According to HSE06, a regular Si–Si bond with an extra N near the interface of SiO$_{2}$ on Si$_{0.5}$Ge$_{0.5}$(001) strained to the silicon lattice (distance from interface 1 into the Si$_{0.5}$Ge$_{0.5}$: 1.6 Å) (remark: one site in one model; shallow levels aren't counted; the defect moves or rebonds away from this site; its rebonding leaves an atom further out short of a bond) has a lowest-energy charge state with the Fermi level at the Si$_{0.5}$Ge$_{0.5}$ valence band edge of 1 e and a q (E$_{F}$ at Si$_{0.5}$Ge$_{0.5}$ CBM) of -1 e.

According to TASK, a Si vacancy near the interface of pseudomorphic Si$_{0.5}$Ge$_{0.5}$ on Si(001) (Δz = 7.5 Å into Si from interface 1, site with coordination 4 (all Si)) (remark: one site in one model; shallow levels aren't counted) has a lowest-energy charge state with the Fermi level at the Si$_{0.5}$Ge$_{0.5}$ valence band edge of 0.00 e and a q (E$_{F}$ at Si$_{0.5}$Ge$_{0.5}$ CBM) of -2 e.